[optB88-vdW//r2SCAN+rVV10] amorphous SiO2 with 4.1 OH per nm², reaction Mo(CO)6 → Mo(CO)5* + CO at a full inhibitor layer of butyl(dimethylamino)dimethylsilane (bound by SiMe2(nBu)(NMe2) + H* → SiC6H15* + C2H7N; 2.1 per nm²), 1.45 nm² cell (remark: not checked against measurements; one patch of a glass that a learned potential made; the slab has a lower form): saddle-point energy relative to the isolated reactants = 1.02 eV, Ea from the adsorbed state = 1.63 eV, ΔE‡ shift of the TS level by the inhibitor (inhibited − uninhibited, best site on each) = 0.88 eV, ΔE, separated reactants → adsorbed products = 0.77 eV, reaction energy from the separated reactants to the separated products = 0.77 eV
[rev-vdW-DF2//r2SCAN+rVV10] bare W(110), reaction Si2Cl6 → Si(SiCl3)Cl2* + Cl* at a full inhibitor layer of aniline (bound by aniline → C6H6N* + ½ H2; 2.0 per nm²), 1.48 nm² cell (remark: not checked against measurements; from a constrained structure, not a true saddle; other bonds change too): saddle-point energy relative to the isolated reactants = -2.10 eV, Ea from the adsorbed state = 0.07 eV, ΔE‡ shift of the TS level by the inhibitor (inhibited − uninhibited, best site on each) = -1.53 eV
[rev-vdW-DF2//r2SCAN+rVV10] amorphous Si3N4 with 4.3 NH2 and 4.3 NH per nm², reaction [C11H19O2]* + Hf(NMe2)4 → NMe2* + [C11H19O2]Hf(NMe2)3 (Hf(NMe2)4 = tetrakis(dimethylamido)hafnium) at a full inhibitor layer of 2,2,6,6-tetramethyl-3,5-heptanedione (enol) (bound by Hthd + NH2* → C11H19O2* + NH3; 1.7 per nm²), less one molecule per cell,, 1.16 nm² cell (remark: not checked against measurements; from a constrained structure, not a true saddle; its edge-sharing tetrahedra may be unusually reactive; one patch of a glass that a learned potential made; other bonds change too; the reference layer relaxed to a lower form; the slab has a lower form): saddle-point energy relative to the isolated reactants = 4.07 eV, Ea from the adsorbed state = 5.00 eV
[r2SCAN+rVV10] bare Ru(0001), reaction Ru(chd)(CO)3 → Ru(chd)(CO)2* + CO* (Ru(chd)(CO)3 = tricarbonyl(1,3-cyclohexadiene)ruthenium) at a full inhibitor layer of 3-hexyne (bound by hexyne → C6H9* + ½ H2; 3.2 per nm²), less one molecule per cell,, 1.57 nm² cell (remark: not checked against measurements; other bonds change too; the inhibitors move aside, over an unknown barrier; the top may be a constrained point on the way into the layer): saddle-point energy relative to the isolated reactants = -0.17 eV, ΔE‡ shift of the TS level by the inhibitor (inhibited − uninhibited, best site on each) = 3.89 eV
[ωB97M-V//r2SCAN+rVV10] amorphous HfO₂ surface with an OH density of 6.7 nm⁻², reaction O-H* + HfCp2Me2 → O-Hf(C5H5)2Me* + CH4 (HfCp2Me2 = bis(cyclopentadienyl)dimethylhafnium) at a full inhibitor layer of acetylacetone (enol) (bound by Hacac + OH* → C5H7O2* + H2O; 3.3 per nm²), less one molecule per cell,, surface cell area 1.19 nm² (remark: not checked against measurements; a higher saddle may lie on the way; a spectator ligand has slipped on or left its metal; an unconfirmed saddle; one patch of a glass that a learned potential made): saddle-point energy relative to the isolated reactants = 1.87 eV, Ea from the adsorbed state = 2.59 eV, ΔE‡ shift of the TS level by the inhibitor (inhibited − uninhibited, best site on each) = 2.20 eV
[r2SCAN+rVV10] amorphous Al₂O₃ surface with an OH density of 7.2 nm⁻², reaction O-H* + SiMe2(nOct)(NMe2) → O-SiMe2(nOct)* + HNMe2 (SiMe2(nOct)(NMe2) = (dimethylamino)dimethyl(octyl)silane), surface cell area 2.22 nm² (remark: this method missed its lab check on barriers; a lower path may exist; one patch of a glass that a learned potential made; the slab has a lower form): saddle-point energy relative to the isolated reactants = -0.58 eV